Calculated properties

## Al3Hf2W (R-3m), uniaxial ε_[0001] = +3%, ε⊥ = 0
r2SCAN meta-GGA results
mean distance to the nearest neighbour: 2.792 Å
shortest distance from W to its first shell of neighbours: 2.713 Å
longest distance from W to its first shell of neighbours: 2.713 Å

## CaSi2Zn (R-3m), in the CaZnGa2 lattice
r2SCAN meta-GGA results
mean distance to the nearest neighbour: 2.686 Å
mean distance from the Si site to its 3 nearest neighbours: 2.516 Å

## Au2InNi (I4/mmm), in the Au2AgIn lattice
DFT (PBEsol) results
mean distance to the nearest neighbour: 2.919 Å
mean distance from the Ni site to its 12 nearest neighbours: 2.933 Å

## AuCuMgSn (F-43m), in the MgNiCuSn lattice
r2SCAN meta-GGA results
mean distance to the nearest neighbour: 2.688 Å
mean distance from the Au site to its 8 nearest neighbours: 2.688 Å

## Cu6SnWSe4S4 (Imm2), +2.4% biaxial strain in the (010) plane, other dimensions held
HSE06 hybrid DFT results
mean distance to the nearest neighbour: 2.362 Å
shortest distance from W to its first shell of neighbours: 2.240 Å
longest distance from W to its first shell of neighbours: 2.897 Å

## Cu5F8In (I-4)
DFT (PBEsol) results
remark: doubtful
mean distance to the nearest neighbour: 1.901 Å
lattice constant a: 7.510 Å
lattice constant c: 6.291 Å
mean distance from the Cu site to its first shell of neighbours: 2.629 Å

## YB2C2 (I4/mcm), on the lattice of CaB2C2
r2SCAN meta-GGA results
mean distance to the nearest neighbour: 1.762 Å
mean distance from the Y site to its 16 nearest neighbours: 2.757 Å

## C2Nb3 (R3m), in the Zr3C2 lattice
DFT (PBEsol) results
mean distance to the nearest neighbour: 2.225 Å
mean distance from the Nb site to its first shell of neighbours: 2.287 Å

## CuSe2V (P6_3mc), in the NbCuSe2 lattice
r2SCAN meta-GGA results
mean distance to the nearest neighbour: 2.450 Å
mean distance from the V site to its 7 nearest neighbours: 2.634 Å

## Cd3ZnSeTe3 (R3m), -2.25% biaxial strain in the (10-10) plane, other dimensions held
HSE06 hybrid DFT results
mean distance to the nearest neighbour: 2.659 Å
shortest distance from Cd to its first shell of neighbours: 2.667 Å
longest distance from Cd to its first shell of neighbours: 2.789 Å

## K2LaO4Y (P2/m), +3.38% shear, axes [010] and [001]
r2SCAN meta-GGA results
mean distance to the nearest neighbour: 2.450 Å
shortest distance from La to its first shell of neighbours: 2.426 Å
longest distance from La to its first shell of neighbours: 2.447 Å

## GaLiPbZn2 (I-4m2), in the LiZn2GaAl lattice
r2SCAN meta-GGA results
mean distance to the nearest neighbour: 2.555 Å
mean distance from the Pb site to its 8 nearest neighbours: 2.677 Å

## AgCd2CuLa2P4 (Cm), in the Mg2La2CuAgP4 lattice
r2SCAN meta-GGA results
mean distance to the nearest neighbour: 2.601 Å
mean distance from the Cd site to its 4 nearest neighbours: 2.605 Å

## CGaLi (F-43m), in the LiAlC lattice
r2SCAN meta-GGA results
mean distance to the nearest neighbour: 2.120 Å
mean distance from the Ga site to its 4 nearest neighbours: 2.120 Å

## Nb4Co3Ir (I4/mmm), -4.5% uniaxial strain along [110], other dimensions held
r2SCAN meta-GGA results
mean distance to the nearest neighbour: 2.643 Å
shortest distance from Co to its first shell of neighbours: 2.643 Å
longest distance from Co to its first shell of neighbours: 2.732 Å

## AuGeLu (P6_3mc), uniaxial ε_[1-100] = +2%, ε⊥ = 0
DFT (PBEsol) results
mean distance to the nearest neighbour: 2.726 Å
shortest distance from Lu to its first shell of neighbours: 2.912 Å
longest distance from Lu to its first shell of neighbours: 3.512 Å

## Mo2NiRu3 (P-6m2), +2.25% shear, axes [11-20] and [1-100]
DFT (PBEsol) results
mean distance to the nearest neighbour: 2.609 Å
shortest distance from Ru to its first shell of neighbours: 2.560 Å
longest distance from Ru to its first shell of neighbours: 2.747 Å

## Rh3NiGa2 (P2/m), on the lattice of Rh3PtGa2
r2SCAN meta-GGA results
mean distance to the nearest neighbour: 2.604 Å
mean distance from the Ni site to its 12 nearest neighbours: 2.712 Å

## rock-salt magnesium selenide (Fm-3m), uniaxial ε_[111] = -2.25%, ε⊥ = 0
r2SCAN meta-GGA results
mean distance to the nearest neighbour: 2.712 Å
shortest distance from Se to its first shell of neighbours: 2.712 Å
longest distance from Se to its first shell of neighbours: 2.712 Å

## YTiHfIr2 (I-4m2), on the lattice of YTiNbIr2
r2SCAN meta-GGA results
mean distance to the nearest neighbour: 2.685 Å
mean distance from the Hf site to its 4 nearest neighbours: 2.577 Å

## In4O8Sn (C2/m), uniaxial ε_[001] = -2.4%, ε⊥ = 0
r2SCAN meta-GGA results
mean distance to the nearest neighbour: 2.039 Å
shortest distance from Sn to its first shell of neighbours: 1.993 Å
longest distance from Sn to its first shell of neighbours: 2.125 Å

## Al2PtTi (P4/mmm), in the TiNiAl2 lattice
r2SCAN meta-GGA results
mean distance to the nearest neighbour: 2.610 Å
mean distance from the Pt site to its 8 nearest neighbours: 2.579 Å

## Au4InNi (P4/mmm), in the NiAu4Ag lattice
r2SCAN meta-GGA results
mean distance to the nearest neighbour: 2.756 Å
mean distance from the In site to its 12 nearest neighbours: 2.930 Å

## SiTi3 (I4/mmm), in the Ti3Ge lattice
r2SCAN meta-GGA results
mean distance to the nearest neighbour: 2.738 Å
mean distance from the Si site to its 12 nearest neighbours: 2.838 Å

## TaBiO5 (C2/c), on the lattice of VBiO5
r2SCAN meta-GGA results
mean distance to the nearest neighbour: 1.897 Å
mean distance from the Ta site to its 4 nearest neighbours: 1.837 Å

## L12 NiPt3, +2.25% shear, axes [110] and [001]
r2SCAN meta-GGA results
mean distance to the nearest neighbour: 2.702 Å
shortest distance from Pt to its first shell of neighbours: 2.702 Å
longest distance from Pt to its first shell of neighbours: 2.746 Å

## SnHfO4 (Pmmm), on the lattice of SnGeO4
HSE06 hybrid DFT results
mean distance to the nearest neighbour: 1.968 Å
mean distance from the Hf site to its 6 nearest neighbours: 1.988 Å

## AgGaMn (P6_3/mmc), in the MnCuGa lattice
DFT (PBEsol) results
mean distance to the nearest neighbour: 2.448 Å
mean distance from the Ag site to its 11 nearest neighbours: 2.593 Å

## ZrNi2Si2 (I4/mmm), +1.5% uniaxial strain along [001], other dimensions held
r2SCAN meta-GGA results
mean distance to the nearest neighbour: 2.393 Å
shortest distance from Zr to its first shell of neighbours: 2.901 Å
longest distance from Zr to its first shell of neighbours: 3.083 Å

## Ta5Cr (C2/m), +2% uniaxial strain along [001], other dimensions held
r2SCAN meta-GGA results
mean distance to the nearest neighbour: 2.740 Å
shortest distance from Ta to its first shell of neighbours: 2.698 Å
longest distance from Ta to its first shell of neighbours: 3.525 Å

## PtRh3 (Pm-3m)
r2SCAN meta-GGA results
mean distance to the nearest neighbour: 2.711 Å
lattice constant a: 3.835 Å
mean distance from the Rh site to its 12 nearest neighbours: 2.711 Å

## LiPd2Y6Zn3 (I4mm), in the Y6Pd2LiAg3 lattice
r2SCAN meta-GGA results
mean distance to the nearest neighbour: 3.051 Å
mean distance from the Zn site to its first shell of neighbours: 3.280 Å